GGA-PBEsol predicts that Co$_3$InSn$_2$ in P6/mmm, no. 191 (remark: the magnetic order is undecided) has a magnetic moment of 0.14 μ_B/atom.

r2SCAN+rVV10 gives cubic LaP(100) covered by hexagonal Mo$_2$GaC(0001) (remark: this method failed a lab check: work of separation) a work of separation (WoS) of 2.84 J/m^2.

r2SCAN+rVV10 gives P6/mmm SrPd5(10-10) on R-3m KNdS2(0001), fit 3 a shortest nearest-neighbour distance across the interface of 3.09 Å and an interface dipole potential step ΔV of 2.87 eV.

r2SCAN+rVV10 predicts that the Ru(0001)–BaWO$_4$(001) interface has an interfacial distance of 1.67 Å.

a dielectric-dependent hybrid+SOC gives the β-AlGaO$_3$/β-Al$_{1.25}$Ga$_{0.75}$O$_3$ interface, pseudomorphic on β-Al$_{0.5}$Ga$_{1.5}$O$_3$(001) a conduction band offset (β-Al$_{1.25}$Ga$_{0.75}$O$_3$ relative to β-AlGaO$_3$) of 0.203 eV, a calculated band gap E$_g$ of β-AlGaO$_3$ of 6.19 eV and a calculated band gap E$_g$ of β-Al$_{1.25}$Ga$_{0.75}$O$_3$ of 6.49 eV.

r2SCAN+rVV10 with HSE06 band edges gives a MoTeS/WSi$_2$N$_4$ heterobilayer (remark: this method failed a lab check: barrier for holes) a valence band offset (WSi$_2$N$_4$ relative to MoTeS) of 0.581 eV.

r2SCAN+rVV10 predicts that rhombohedral La$_4$Ti$_3$O$_{12}$(10$\bar{1}$4) covered by tetragonal Bi$_2$OS$_2$(001) has a work of separation (WoS) of 0.701 J/m^2, a shortest nearest-neighbour distance across the interface of 2.27 Å and an interface dipole potential step ΔV of 0.198 eV.

r2SCAN+rVV10 with HSE06 band edges gives a cubic Fe(100) contact on orthorhombic SiSe$_2$(110) (remark: this method failed a lab check: a barrier's change between two metals on one substrate) a Schottky barrier height for electrons of 0.633 eV and a Schottky barrier height for holes of 2.02 eV.

HSE06+SOC predicts that the InAs$_{0.8125}$P$_{0.1875}$/InAs interface, pseudomorphic on AlAs$_{0.0625}$Sb$_{0.9375}$(001) has a conduction band offset (InAs relative to InAs$_{0.8125}$P$_{0.1875}$) of -0.0781 eV, a valence band offset (InAs$_{0.8125}$P$_{0.1875}$ relative to InAs) of -0.0410 eV, a calculated band gap E$_g$ of InAs$_{0.8125}$P$_{0.1875}$ of 0.346 eV and a calculated band gap E$_g$ of InAs of 0.227 eV.

r2SCAN+rVV10 with HSE06 band edges predicts that a monoclinic Ni$_5$Ge$_3$(001) contact on hexagonal GaN(10$\bar{1}$0) (remark: this method failed a lab check: a barrier's change between two metals on one substrate) has a Schottky barrier height for electrons of 1.15 eV and a Schottky barrier height for holes of 2.04 eV.

r2SCAN+rVV10 with HSE06 band edges predicts that Fm-3m CrN(100) on I-4 Hg2GeSe4(001) has a valence band offset (CrN relative to Hg$_2$GeSe$_4$) of 0.390 eV and a conduction band offset (CrN relative to Hg$_2$GeSe$_4$) of 0.888 eV.

r2SCAN+rVV10 with HSE06 band edges predicts that cubic Ge(111) on a cubic K$_2$O(111) substrate has a valence band offset (Ge relative to K$_2$O) of 0.861 eV and a conduction band offset (Ge relative to K$_2$O) of -1.68 eV.

r2SCAN+rVV10 gives tetragonal CuGaSe$_2$(101) covered by tetragonal Ba$_2$ZnN$_2$(110) a work of separation (WoS) of 1.40 J/m^2, a shortest nearest-neighbour distance across the interface of 1.90 Å and an interface dipole potential step ΔV of -3.01 eV.

r2SCAN+rVV10 with HSE06 band edges predicts that a hexagonal TaS$_2$(0001) contact on tetragonal Cu$_2$HgGeS$_4$(001) (remark: this method failed a lab check: a barrier's change between two metals on one substrate) has a Schottky barrier height for electrons of 0.624 eV and a Schottky barrier height for holes of 0.460 eV.

r²SCAN gives Ir$_3$Ba in contact with a-Al$_2$O$_3$ (remark: a learned potential made the glass; this method failed a lab check: effective work function on HfO₂) an effective work function of 3.45 eV.

r2SCAN+rVV10 predicts that P63/mmc LiO(11-20) on F-43m ZnS(110) has a work of separation (WoS) of 0.781 J/m^2, a shortest nearest-neighbour distance across the interface of 2.10 Å and an interface dipole potential step ΔV of -1.31 eV.

r2SCAN+rVV10 gives Fm-3m Ag(100) on P63/mmc Ti2AlC(0001), fit 2 a work of separation (WoS) of 3.23 J/m^2, a shortest nearest-neighbour distance across the interface of 2.65 Å and a contact potential difference (CPD) of -0.508 eV.

r2SCAN+rVV10 with HSE06 band edges predicts that tetragonal CuInSe$_2$(110) on a cubic CuI(110) substrate has a valence band offset (CuInSe$_2$ relative to CuI) of 0.0536 eV and a conduction band offset (CuInSe$_2$ relative to CuI) of -1.76 eV.

r2SCAN+rVV10 gives fcc Ag(100) covered by orthorhombic SrNbO$_3$(010) a work of separation (WoS) of 1.35 J/m^2, a shortest nearest-neighbour distance across the interface of 2.52 Å and a contact potential difference (CPD) of -2.27 eV.

r2SCAN with HSE06 band edges predicts that Ba on InGaP2(110) (remark: this method failed a lab check: a barrier's change between two contacts on one III–V crystal; this method failed a lab check: a barrier's change between two nitrides or other such compounds on Si or Ge) has a Schottky barrier height for electrons of 0.561 eV and a Schottky barrier height for holes of 1.17 eV.

r2SCAN+rVV10 with HSE06 band edges predicts that I4/mmm Ba4As2O(001) on C2/c ZnSiO3(110) has a valence band offset (Ba$_4$As$_2$O relative to ZnSiO$_3$) of 4.79 eV and a conduction band offset (Ba$_4$As$_2$O relative to ZnSiO$_3$) of 0.376 eV.

r2SCAN+rVV10 predicts that perovskite GdGaO$_3$(100) covered by hexagonal WN(0001) has a shortest nearest-neighbour distance across the interface of 1.99 Å and an interface dipole potential step ΔV of 1.41 eV.

HSE06+SOC gives the GaN/In$_{0.25}$Al$_{0.125}$Ga$_{0.625}$N interface, pseudomorphic on GaN(10$\bar{1}$0) a calculated band gap E$_g$ of GaN of 3.22 eV.

r2SCAN+rVV10 with HSE06 band edges gives a tetragonal Cr$_5$B$_3$(112) contact on orthorhombic Bi$_2$O$_2$S(011), fit 2 (remark: this method failed a lab check: a barrier's change between two metals on one substrate) a Schottky barrier height for electrons of -0.736 eV and a Schottky barrier height for holes of 2.07 eV.

r2SCAN+rVV10 gives Fm-3m Al(111) on P63/mmc Zr2N2S(0001) a shortest nearest-neighbour distance across the interface of 1.97 Å and an interface dipole potential step ΔV of -0.126 eV.

r2SCAN+rVV10 predicts that tetragonal HgCdTe$_2$(112) [zincblende (110)] covered by tetragonal MnIr(112) (remark: this method failed a lab check: work of separation) has a work of separation (WoS) of 1.92 J/m^2.

r2SCAN+rVV10 predicts that Cmc21 K2Se3(100) on I-42d CuGaS2(110) has a work of separation (WoS) of 0.688 J/m^2, a shortest nearest-neighbour distance across the interface of 2.44 Å and an interface dipole potential step ΔV of -0.944 eV.

r2SCAN+rVV10 gives YSb(100) (Fm-3m)/K2PtCl6(100) (Fm-3m) (remark: this method failed a lab check: work of separation) a work of separation (WoS) of 0.209 J/m^2.

r2SCAN+rVV10 with HSE06 band edges gives cubic GaP(110) on an orthorhombic ZnSiN$_2$(010) substrate a valence band offset (GaP relative to ZnSiN$_2$) of 1.58 eV and a conduction band offset (GaP relative to ZnSiN$_2$) of -1.09 eV.

r2SCAN+rVV10 gives Fm-3m Rb2O(111) on P63/mmc MoTe2(0001), fit 2 a work of separation (WoS) of 0.345 J/m^2, a shortest nearest-neighbour distance across the interface of 3.60 Å and an interface dipole potential step ΔV of -2.61 eV.

r2SCAN+rVV10 gives monoclinic Al$_2$O$_3$(100) covered by zircon-type TaBO$_4$(110) a work of separation (WoS) of 0.753 J/m^2, a shortest nearest-neighbour distance across the interface of 1.87 Å and an interface dipole potential step ΔV of 0.255 eV.

r2SCAN+rVV10 with HSE06 band edges predicts that rhombohedral Cs$_2$O(0001) on a hexagonal MoSe$_2$(0001) substrate has a valence band offset (Cs$_2$O relative to MoSe$_2$) of 0.518 eV and a conduction band offset (Cs$_2$O relative to MoSe$_2$) of 1.38 eV.